Computed values

| crystal | space group | case | method | remark | result |
|---|---|---|---|---|---|
| trigonal NTa2 | P-3m1 | freestanding [2-1-10]-oriented nanowire, 0.81 nm in diameter,, 12 atoms per unit cell, composition Ta8N4, T = 300 K, transport along the wire axis | DFT (r2SCAN) | not checked against measurements; magnetic here, unlike the bulk, perhaps spuriously | Sharvin conductance 2.29 G₀; area-normalized ballistic conductance 0.340 ×10¹⁵ S/m²; ballistic conductance per area normalized to the bulk value 0.483; σ/σ_bulk in the constant relaxation time approximation with τ = τ_bulk 0.178; fraction of the ballistic conductance carried by the more conductive spin channel 50 % |
| Os monomer on Cu(100) | - | - | transition-state theory on RPBE with r²SCAN+rVV10's prefactor | the same calculation in r2SCAN+rVV10 missed its lab check on barriers | surface-diffusion hop rate per path, lowest-barrier direction, 25 °C 3.8e-05 s⁻¹; surface-diffusion hop rate per path, lowest-barrier direction, 100 °C 0.096 s⁻¹; surface-diffusion hop rate per path, lowest-barrier direction, 250 °C 730 s⁻¹; surface-diffusion hop rate per path, lowest-barrier direction, 400 °C 100000 s⁻¹ |
| amorphous HfO2 slab, bare before O was replaced by 2 Cl at 2.5 per nm² | - | recoil ejection of HfCl4 from the surface, E_kick = 12.88 eV away from the surface along its normal, on HfCl4 as a whole incl. bridging ligands, single run, 2 Hf-O and 4 Cl-Hf anchoring bonds, Hf 2.38 Å below the topmost atom, 1.19 nm² cell, 0 K | r²SCAN molecular dynamics | may be off, as the trajectory didn't conserve energy well; a learned potential made the glass | kinetic energy of the HfCl4 centre-of-mass motion normal to the surface after 20.04 fs 10.32 eV; kinetic energy of the HfCl4 centre-of-mass motion normal to the surface after 41.04 fs 6.86 eV; kinetic energy of the HfCl4 centre-of-mass motion normal to the surface after 71.04 fs 3.84 eV; kinetic energy of the HfCl4 centre-of-mass motion normal to the surface after 107.04 fs 2.35 eV; kinetic energy of the HfCl4 centre-of-mass motion normal to the surface after 155.04 fs 1.36 eV; kinetic energy of the HfCl4 centre-of-mass motion normal to the surface after 215.04 fs 0.91 eV |
| dmap release from surface-bound AlH2(dmap) on Al-terminated Ni2Al3(10-11), with both fragments remaining adsorbed | - | dmap: 1-dimethylamino-2-propoxide | harmonic transition-state theory on RPBE//rev-vdW-DF2 | the surface itself rearranges; the barrier may be too low, as DFT didn't follow the whole path; DFT didn't follow the whole path | 200 °C forward rate constant, log10(k/s⁻¹) -2.0; 300 °C forward rate constant, log10(k/s⁻¹) 0.7; 400 °C forward rate constant, log10(k/s⁻¹) 2.5; log10 k_b (s⁻¹ per site, unit coverages) at 300 °C 1.8; log10 of the probability of reaction per surface impingement from the gas at 300 °C -6.8 |
| monolayer boron phosphide on a polar monolayer of α-In2Se3-type Ga2Se3 | - | 2×2 on √3×√3 cells, rotated by 30°, the polar layer strained to fit, the polar layer's dipole away from boron phosphide, which lies on its sixfold side | r²SCAN+rVV10 | not checked against measurements | valence band offset (boron phosphide's edge minus the polar layer's) 0.650 eV; valence band edge of boron phosphide relative to the vacuum below the polar layer -4.200 eV; conduction band offset (boron phosphide's edge minus the polar layer's) 0.874 eV; conduction band edge of boron phosphide relative to the vacuum below the polar layer -2.596 eV |
| ZrSi2 | Cmcm | Li migration by the interstitial mechanism, axes c < a < b | optB86b-vdW on r²SCAN geometries | not checked against measurements | E_m in the (010) plane 2.07 eV; upper-bound activation energy for migration in three dimensions 3.74 eV; transition-state solution energy of Li, highest saddle, vs. elemental bulk Li 2.93 eV |
| SiH(GeH3)2–GeH3 + H2O (aqueous Si–Ge cleavage assisted by H3PO4, SiGe cluster model) | - | 1 M etchant, +3 explicit H2O, direct reaction, no adduct formed | LC-ωPBE-D3(BJ)/SMD//B3LYP-D4 | this method missed its lab check | G_rel of the reactant complex (RC) at 25 °C, with the infinitely separated reactants set to zero 27.5 kJ/mol; Gibbs energy of the first transition state relative to the separated reactants (Si-O forms, Si-Ge breaks and 2 H transfers, 25 °C) 144.1 kJ/mol; relative Gibbs energy ΔG of the intermediate (bond cleaved, incoming group bound to the central atom, 25 °C, separated reactants as zero) 136.4 kJ/mol; Gibbs free energy of TS2 (3 H transfers) relative to the separated reactants at 25 °C 135.4 kJ/mol; G(product complex) − G(separated reactants) at 25 °C -2.6 kJ/mol |
| 4H-CSi | - | C–As defect pair (C(i)–As(Si)), lowest-energy structure taken separately for each charge | DFT (r2SCAN) | not checked against measurements | defect relaxation volume for q = 0 14.1 Å3; biaxial strain coefficient of the formation energy, (001) plane, tensile strain positive, charge state q = 0 -474 meV/%; minimum ∂E_form/∂ε over orientations, uniaxial tension along [100] with lateral relaxation, charge state 0 -265 meV/%; dE_f/dε for uniaxial stress ∥ [100] (ε > 0 in tension, q = 0, max. over orientations) -40 meV/% |